Computed values

With GGA-PBEsol, we obtain for the (11-20) surface of LiSn3BiTe5 [R3m] (6.6 Å film) an ionization energy of 4.62 eV. With r²SCAN, we obtain for LaLu7Si8O28 [P1] (remark: doubtful) a hole mass (harmonic mean over directions) of 4.371 m_e.